Simulation summary

At the TPSS level, high quartz (silicon(IV) oxide) (remark: doubtful: it includes the strain energy of another functional's geometry) shows an energy relative to the P3221 structure of 0.78 meV/atom.

According to LDA, trigonal Se (elemental selenium) (space group P3_121) (remark: doubtful: it includes the strain energy of another functional's geometry) has an energy relative to the P3221 structure of -0.06 meV/atom.